Computed values

Q: What does r2SCAN+rVV10 give for Ag₃Pr₂CsTe₅ (Cmcm, orthorhombic) (remark: 4f moments left out)?
A: The magnetization M is 0.00 μB/atom.

Q: What does r2SCAN meta-GGA give for AlPdLi₂ (F4̄3m, cubic)?
A: The magnetization M is 0.00 μB/atom.

Task: estimate the r2SCAN meta-GGA result for Al₃MoHf₂ (R3̄m, rhombohedral).
Answer: magnetization M 0.00 μB/atom

Task: estimate the r2SCAN meta-GGA result for Al₂Ti₅CN₂ (R3m, rhombohedral).
Answer: magnetization M 0.00 μB/atom

Task: estimate the HSE06 hybrid DFT result for Y₃O₄Br (Cmcm, orthorhombic).
Answer: magnetization M 0.00 μB/atom

Task: estimate the r2SCAN meta-GGA result for La3Pt2 (R-3).
Answer: magnetization M 0.00 μB/atom

Task: estimate the r2SCANh result for Nb₈AlY₇O₃₂ (P1, triclinic).
Answer: magnetization M 0.00 μB/atom

Q: What does r2SCAN+U give for Cr₂Cu₅O₁₀ (P1̄, triclinic)?
A: The magnetization M is 0.00 μB/atom.

Q: What does r2SCAN+rVV10 give for GaZnCdAgS₄ (I4̄, tetragonal)?
A: The magnetization M is 0.00 μB/atom.

Q: What does r2SCAN meta-GGA give for Al₆MnSi₂ (P6̄2m, hexagonal)?
A: The magnetization M is 0.00 μB/atom.

Q: What does B3LYP give for tetragonal lead titanate (P4mm, tetragonal)?
A: The magnetization M is 0.00 μB/atom.

Task: estimate the r2SCAN+rVV10 result for SnAu₂CdSe₄ (I4̄2m, tetragonal).
Answer: magnetization M 0.00 μB/atom

Task: estimate the r2SCAN+rVV10 result for GaSiSe₃ (P3̄1m, trigonal).
Answer: magnetization M 0.00 μB/atom

Q: What does r2SCAN meta-GGA give for PbBaGeO₄ (P2₁2₁2₁, orthorhombic)?
A: The magnetization M is 0.00 μB/atom.

Q: What does r2SCAN+rVV10 give for Ge4SbSe5 (Immm)?
A: The magnetization M is 0.00 μB/atom.

Q: What does r2SCAN meta-GGA give for Sn₂In₂Ba₃ (Immm, orthorhombic)?
A: The magnetization M is 0.00 μB/atom.

Q: What does r2SCAN meta-GGA give for CaNi6Zn6 (Immm)?
A: The magnetization M is 0.00 μB/atom.

Task: estimate the HSE06 hybrid DFT result for RhBO₃ (R3̄c, rhombohedral).
Answer: magnetization M 0.00 μB/atom

Q: What does GGA-PBEsol give for CoScSi (P6̄2m, hexagonal)?
A: The magnetization M is 0.00 μB/atom.

Q: What does r2SCAN meta-GGA give for SnGd₃N (Pm3̄m, cubic) (remark: the magnetic order is undecided)?
A: The magnetization M is 0.00 μB/atom.

Q: What does r2SCAN meta-GGA give for Ba4O3(OH)2 (P-3m1)?
A: The magnetization M is 0.00 μB/atom.

Task: estimate the HSEsol result for Cd₂₄HgMg₇Te₃₂ (Fmm2, orthorhombic).
Answer: magnetization M 0.00 μB/atom

Task: estimate the GGA-PBEsol result for Co₃USi₂ (C2/m, monoclinic) (remark: the magnetic order is undecided).
Answer: magnetization M 0.00 μB/atom

Task: estimate the r2SCAN+rVV10 result for AlZnPSe (R3m, rhombohedral).
Answer: magnetization M 0.00 μB/atom